First-principles data

Q: What does DFT-PBEsol give for AgCuLaSr in F-43m?
A: The elastic tensor component C<sub>44</sub> is 22.67 GPa, the ħω_p (directional average) is 4.229 eV, the direction-averaged ρλ is 13.91 10⁻¹⁶ Ω m², the Poisson's ratio ν<sub>H</sub> in the Hill approximation is 0.308, the longitudinal sound velocity v<sub>l</sub> (polycrystalline) is 3.430 km/s and the polycrystalline transverse sound velocity is 1.807 km/s.

Task: estimate the MACE-MPA-0+D3(BJ) (machine-learned potential) result for As<sub>3</sub>Be<sub>4</sub>K in P4/mmm.
Answer: elastic tensor component C<sub>44</sub> 33.78 GPa, Poisson's ratio ν<sub>H</sub> in the Hill approximation 0.271, longitudinal sound velocity v<sub>l</sub> (polycrystalline) 5.485 km/s, polycrystalline transverse sound velocity 3.075 km/s and Θ<sub>D</sub> (elastic) 400.4 K

Task: estimate the PET-OMat-S (machine-learned potential) result for BaPdSr<sub>3</sub> in I4mm.
Answer: elastic tensor component C<sub>44</sub> 6.50 GPa, Poisson's ratio ν<sub>H</sub> in the Hill approximation 0.254, longitudinal sound velocity v<sub>l</sub> (polycrystalline) 2.639 km/s, polycrystalline transverse sound velocity 1.515 km/s and Θ<sub>D</sub> (elastic) 137.5 K

Q: What does MACE-MPA-0 (machine-learned potential) give for InLiO<sub>2</sub> in R-3m?
A: The elastic tensor component C<sub>44</sub> is 29.49 GPa, the Poisson's ratio ν<sub>H</sub> in the Hill approximation is 0.302, the longitudinal sound velocity v<sub>l</sub> (polycrystalline) is 5.172 km/s, the polycrystalline transverse sound velocity is 2.752 km/s and the Θ<sub>D</sub> (elastic) is 407.9 K.

Q: What does PET-MAD-S 1.6 (machine-learned potential) give for RhSc<sub>3</sub>Si<sub>2</sub>Y<sub>3</sub> in P-62m?
A: The elastic tensor component C<sub>44</sub> is 50.42 GPa, the Poisson's ratio ν<sub>H</sub> in the Hill approximation is 0.274, the longitudinal sound velocity v<sub>l</sub> (polycrystalline) is 5.197 km/s, the polycrystalline transverse sound velocity is 2.900 km/s and the Θ<sub>D</sub> (elastic) is 340.7 K.

Q: What does SevenNet-l3i5 (machine-learned potential) give for CGaHf<sub>2</sub> in R-3m?
A: The elastic tensor component C<sub>44</sub> is 60.08 GPa, the Poisson's ratio ν<sub>H</sub> in the Hill approximation is 0.305, the longitudinal sound velocity v<sub>l</sub> (polycrystalline) is 4.277 km/s, the polycrystalline transverse sound velocity is 2.266 km/s and the Θ<sub>D</sub> (elastic) is 296.5 K.

Q: What does GFN1-xTB (tight binding) give for As<sub>2</sub>In<sub>4</sub>NP in I-4?
A: The elastic tensor component C<sub>44</sub> is 22.23 GPa, the Poisson's ratio ν<sub>H</sub> in the Hill approximation is 0.364, the calculated Vickers hardness (empirical relation) is 2.732 GPa, the longitudinal sound velocity v<sub>l</sub> (polycrystalline) is 3.879 km/s, the polycrystalline transverse sound velocity is 1.796 km/s and the Θ<sub>D</sub> (elastic) is 208.2 K.

Q: What does DFT-PBEsol give for AsCsHK in P3m1?
A: The elastic tensor component C<sub>44</sub> is 3.52 GPa.

Task: estimate the PET-OMAD-S (machine-learned potential) result for O<sub>2</sub>TeY<sub>2</sub> in I4/mmm.
Answer: elastic tensor component C<sub>44</sub> 8.11 GPa, Poisson's ratio ν<sub>H</sub> in the Hill approximation 0.259, longitudinal sound velocity v<sub>l</sub> (polycrystalline) 4.831 km/s, polycrystalline transverse sound velocity 2.756 km/s and Θ<sub>D</sub> (elastic) 345.8 K

Task: estimate the PET-OMat-S (machine-learned potential) result for RbKCa2P2 in P4mm.
Answer: elastic tensor component C<sub>44</sub> 5.06 GPa, Poisson's ratio ν<sub>H</sub> in the Hill approximation 0.307, longitudinal sound velocity v<sub>l</sub> (polycrystalline) 4.043 km/s, polycrystalline transverse sound velocity 2.133 km/s and Θ<sub>D</sub> (elastic) 222.3 K

Task: estimate the PET-OMat-S (machine-learned potential) result for ordered HfIn<sub>0.5</sub>Ga<sub>0.5</sub> in P4/mmm.
Answer: elastic tensor component C<sub>44</sub> 70.99 GPa, Poisson's ratio ν<sub>H</sub> in the Hill approximation 0.289, longitudinal sound velocity v<sub>l</sub> (polycrystalline) 3.879 km/s, polycrystalline transverse sound velocity 2.113 km/s and Θ<sub>D</sub> (elastic) 258.4 K

Task: estimate the PET-MAD-S 1.6 (machine-learned potential) result for SrCuIn2Ge in I4mm.
Answer: elastic tensor component C<sub>44</sub> 36.42 GPa, Poisson's ratio ν<sub>H</sub> in the Hill approximation 0.262, longitudinal sound velocity v<sub>l</sub> (polycrystalline) 3.997 km/s, polycrystalline transverse sound velocity 2.270 km/s and Θ<sub>D</sub> (elastic) 264.8 K

Task: estimate the MACE-MPA-0 (machine-learned potential) result for Cu<sub>2</sub>RhZn<sub>3</sub> in P4/mmm.
Answer: elastic tensor component C<sub>44</sub> 78.90 GPa, Poisson's ratio ν<sub>H</sub> in the Hill approximation 0.336, longitudinal sound velocity v<sub>l</sub> (polycrystalline) 4.617 km/s, polycrystalline transverse sound velocity 2.297 km/s and Θ<sub>D</sub> (elastic) 323.9 K

Task: estimate the PET-OMAD-S (machine-learned potential) result for Hf3ZrH8 in I4/mmm.
Answer: elastic tensor component C<sub>44</sub> 35.01 GPa, highest phonon frequency at q = 0 for the cell used in the calculation 1365 cm^-1, ΔE<sub>mix</sub> vs. I4/mmm ZrH<sub>2</sub> and I4/mmm HfH<sub>2</sub> 0.166 meV per atom, Poisson's ratio ν<sub>H</sub> in the Hill approximation 0.413, longitudinal sound velocity v<sub>l</sub> (polycrystalline) 4.327 km/s and polycrystalline transverse sound velocity 1.666 km/s

Q: What does PET-OMAD-S (machine-learned potential) give for Al2SnSe in I-42d?
A: The elastic tensor component C<sub>44</sub> is 27.73 GPa, the Poisson's ratio ν<sub>H</sub> in the Hill approximation is 0.299, the longitudinal sound velocity v<sub>l</sub> (polycrystalline) is 4.469 km/s, the polycrystalline transverse sound velocity is 2.392 km/s and the Θ<sub>D</sub> (elastic) is 266.3 K.

Task: estimate the MACE-MPA-0 (machine-learned potential) result for Ti5Cu in P4/mmm.
Answer: elastic tensor component C<sub>44</sub> 71.28 GPa, Poisson's ratio ν<sub>H</sub> in the Hill approximation 0.391, longitudinal sound velocity v<sub>l</sub> (polycrystalline) 5.707 km/s, polycrystalline transverse sound velocity 2.411 km/s and Θ<sub>D</sub> (elastic) 319.7 K

Task: estimate the DFT-PBEsol result for Al<sub>2</sub>CaLa in Fm-3m.
Answer: elastic tensor component C<sub>44</sub> 53.96 GPa, Poisson's ratio ν<sub>H</sub> in the Hill approximation 0.225, longitudinal sound velocity v<sub>l</sub> (polycrystalline) 4.883 km/s, polycrystalline transverse sound velocity 2.910 km/s and Θ<sub>D</sub> (elastic) 325.5 K

Task: estimate the SevenNet-l3i5 (machine-learned potential) result for Al<sub>2</sub>LaPtZn in I4mm.
Answer: elastic tensor component C<sub>44</sub> 18.06 GPa, Poisson's ratio ν<sub>H</sub> in the Hill approximation 0.408, longitudinal sound velocity v<sub>l</sub> (polycrystalline) 3.778 km/s, polycrystalline transverse sound velocity 1.492 km/s and Θ<sub>D</sub> (elastic) 184.6 K

Q: What does hybrid DFT (HSE06) give for CaGa<sub>2</sub>Rh<sub>3</sub> in P6/mmm?
A: The elastic tensor component C<sub>44</sub> is 75.91 GPa, the Poisson's ratio ν<sub>H</sub> in the Hill approximation is 0.298, the longitudinal sound velocity v<sub>l</sub> (polycrystalline) is 5.300 km/s, the polycrystalline transverse sound velocity is 2.842 km/s and the Θ<sub>D</sub> (elastic) is 366.6 K.

Task: estimate the DFT-PBEsol result for BaHHgP in P4/nmm.
Answer: elastic tensor component C<sub>44</sub> 18.58 GPa, Poisson's ratio ν<sub>H</sub> in the Hill approximation 0.307, longitudinal sound velocity v<sub>l</sub> (polycrystalline) 3.055 km/s, polycrystalline transverse sound velocity 1.612 km/s and Θ<sub>D</sub> (elastic) 194.3 K

Q: What does PET-MAD-S 1.6 (machine-learned potential) give for LaY2Cd in P4/mmm?
A: The elastic tensor component C<sub>44</sub> is 32.07 GPa, the Poisson's ratio ν<sub>H</sub> in the Hill approximation is 0.290, the longitudinal sound velocity v<sub>l</sub> (polycrystalline) is 3.470 km/s, the polycrystalline transverse sound velocity is 1.887 km/s and the Θ<sub>D</sub> (elastic) is 199.8 K.

Task: estimate the DFT-PBEsol result for In2AlNAs2 in I-4m2.
Answer: elastic tensor component C<sub>44</sub> 42.55 GPa, Poisson's ratio ν<sub>H</sub> in the Hill approximation 0.313, calculated Vickers hardness (empirical relation) 5.090 GPa, longitudinal sound velocity v<sub>l</sub> (polycrystalline) 4.805 km/s, polycrystalline transverse sound velocity 2.505 km/s and Θ<sub>D</sub> (elastic) 299.4 K

Task: estimate the PET-OMAD-S+D3(BJ) (machine-learned potential) result for ordered InSbS<sub>1.5</sub>Se<sub>1.5</sub> in R3m.
Answer: elastic tensor component C<sub>44</sub> 19.30 GPa and Poisson's ratio ν<sub>H</sub> in the Hill approximation 0.310

Task: estimate the HISS result for CrMo<sub>3</sub>TaZr in R3m.
Answer: elastic tensor component C<sub>44</sub> 70.84 GPa, Poisson's ratio ν<sub>H</sub> in the Hill approximation 0.344, longitudinal sound velocity v<sub>l</sub> (polycrystalline) 5.829 km/s, polycrystalline transverse sound velocity 2.840 km/s and Θ<sub>D</sub> (elastic) 372.8 K